Calculated properties

## orthorhombic PbF$_{2}$, (010) face, 7.7 Å film
DFT-PBE results
remark: doubtful: it includes the strain energy of another functional's geometry
specific surface energy: 0.4 J/m2

## BN (space group F-43m), (110) surface, 6.4 Å film
revTPSS results
specific surface energy: 2.9 J/m2

## LiZn (space group Fd$\bar{3}$m), (001) face, 5.9 Å film
PET-OMAD-S (machine-learned potential) results
specific surface energy: 0.9 J/m2

## Al$_{6}$P$_{2}$As$_{3}$Sb (space group Cm), (010) face, 6.1 Å film
PW91 results
remark: doubtful: it includes the strain energy of another functional's geometry
specific surface energy: 0.7 J/m2

## rutile-type IrO$_{2}$, (110) face, 6.4 Å film
RPBE results
remark: doubtful: it includes the strain energy of another functional's geometry
specific surface energy: 1.2 J/m2

## Ni$_{2}$AsBi (space group P$\bar{6}$m2), (11$\bar{2}$0) face, 7.6 Å film
DFT-PBEsol results
specific surface energy: 0.9 J/m2

## Pd2Ga (space group Pnma), (001) surface, 7.8 Å film
r²SCAN+rVV10 results
remark: doubtful: it includes the strain energy of another functional's geometry
specific surface energy: 1.8 J/m2

## ordered NiGe$_{0.5}$Si$_{0.5}$ (space group P2$_{1}$/m), (010) face, 3.4 Å film
DFT-PBE results
specific surface energy: 1.4 J/m2

## β-Ga$_{2}$O$_{3}$, (100) face, 11.9 Å film
revPBE+D3(BJ) results
remark: doubtful: it includes the strain energy of another functional's geometry
specific surface energy: 0.8 J/m2

## InAlPAs (space group R3m), (11$\bar{2}$0) face, 4.1 Å film
DFT-PBE results
specific surface energy: 0.5 J/m2

## YRh$_{2}$Ge$_{2}$ (space group I4/mmm), (100) face, 6.1 Å film
PET-OMat-S (machine-learned potential) results
specific surface energy: 1.5 J/m2

## La$_{2}$Co$_{2}$O$_{3}$Se$_{2}$ (space group I4/mmm), (100) face, 4.0 Å film
PET-OMat-S (machine-learned potential) results
remark: not the ground state
specific surface energy: 0.6 J/m2

## HfSiC$_{2}$ (space group R3m), (11$\bar{2}$0) face, 6.6 Å film
DFT-PBEsol results
remark: doubtful: it includes the strain energy of another functional's geometry
specific surface energy: 1.7 J/m2

## Ni3Sn (space group P63/mmc), (0001) surface, 4.2 Å film
DFT-PBEsol results
specific surface energy: 1.6 J/m2

## Mo$_{2}$C (space group Pbcn), (010) face, 9.0 Å film
DFT-PBEsol results
specific surface energy: 3.4 J/m2

## FeB (space group Pnma), (001) face, 7.9 Å film
DFT-PBEsol results
specific surface energy: 3.3 J/m2